First-principles data

Within EAM (force field), Co8 Ti1 [I4/mmm, #139] is found to have a C44 of 91.82 GPa, a highest Γ-point phonon frequency of the simulation cell of 310.2 cm^-1, a Poisson's ratio (Voigt–Reuss–Hill average) of 0.345, a longitudinal sound velocity vl (polycrystalline) of 5.464 km s⁻¹, a polycrystalline transverse sound velocity of 2.656 km s⁻¹ and a Debye temperature ΘD from the average sound velocity of 390.1 K.
Within LDA+U, In2MnZnF6 [Fm-3m] is found to have a theoretical largest gap near EF of 2.722 eV and a theoretical energy of the lowest unoccupied state relative to the highest occupied state of 2.722 eV.